Computed values

Crystal; Symmetry; Case; Functional; Remark; Result
gaseous Sr(C5Me5); -; name: (pentamethylcyclopentadienyl)strontium; PBE0-D3(BJ)//ωB97X-D3(BJ); not checked against measurements; "vertical ionization energy 4.70 eV; adiabatic IE 4.62 eV; vertical electron affinity 0.64 eV; AEA 0.72 eV; first VDE of the corresponding monoanion 0.75 eV"
elementary step CH3CNHCH* + * → CH3CNHC* + H* on Ru(10-15); -; -; r2SCAN+rVV10//rev-vdW-DF2; the same calculation in rev-vdW-DF2 missed its lab check; activation energy from the adsorbed reactant 0.42 eV
beta-Ga2O3; C2/m; Hf migration by the vacancy mechanism, path: the lowest for long-range travel along one line, on Ga's site, paired with a vacancy of Ga, charge -2; hybrid DFT (HSE06); "depends on the cell's size; not checked against measurements"; "activation barrier for hopping 2.57 eV; activation volume for migration (positive when the barrier increases with pressure) 2.1 Å³; dE_m/dε for in-plane biaxial strain, (001) plane (ε > 0 in tension) 110 meV/%; strain derivative of the migration barrier for uniaxial stress along [100] (tensile strain positive) 97 meV/%"
fragmentation of surface-bound SiI3N(C(CH3)(NCH3))(CH3) into SiI3 and N,N'-dimethylacetamidinate (Me-amd) adsorbates on IrSi(011) with silicon termination (lattice constants b < a < c); -; Me-amd: N,N'-dimethylacetamidinate; RPBE//rev-vdW-DF2; "not checked against measurements; a lower, chelated state may have been missed"; reaction energy with each species adsorbed separately -2.02 eV
RuAl; Pm-3m; free-standing 0.44 nm diameter [111] nanowire, 6 atoms per repeat, as Al3Ru3, 300 K, current along the wire; DFT (r2SCAN); "not checked against measurements; magnetic here, unlike the bulk, perhaps spuriously"; "ballistic quantum conductance at ΔEF = -0.2 eV 2.20 G₀; ballistic quantum conductance at ΔEF = -0.1 eV 2.33 G₀; ballistic quantum conductance at ΔEF = +0.1 eV 1.07 G₀; ballistic quantum conductance at ΔEF = +0.2 eV 1.55 G₀"
loss of one Cl atom from adsorbed AlH3Cl to the Al/Ni-terminated NiAl(110) surface, leaving AlH3* and Cl*; -; -; harmonic transition-state theory on rev-vdW-DF2; "this method missed its lab check on barriers; no saddle was found on the path"; "log10 of the forward rate coefficient in s⁻¹ at 200 °C 7.0; log10 of the forward rate coefficient in s⁻¹ at 300 °C 8.1; log10 of the forward rate coefficient in s⁻¹ at 400 °C 8.9"
amorphous 1:2:1 indium-gallium-zinc oxide; -; O atom (bonded to 1 In, 2 Ga and 1 Zn at 2.00 to 2.10 Å), defect-free quenched configuration #1; LAK on r2SCAN geometries; "such values missed their lab check; a learned potential made the glass; the sign means little, as η is near 1"; ¹⁷O quadrupolar coupling constant C_Q 2.39 MHz
aqueous conversion of [Cu(HO2)(H2O)4]⁺ (square pyramidal, doublet, ligand bound by 1 O, protonated at O) to [Cu(HO2)(H2O)5]⁺ (octahedral, doublet, ligand bound by 1 O, protonated at O); -; "balanced by liquid water; ligand, in any protonation state: peroxide"; LC-ωPBE-D3(BJ)/SMD//B3LYP-D4 with no outer waters; not checked against measurements; change in standard Gibbs free energy at 25 °C 11.8 kJ/mol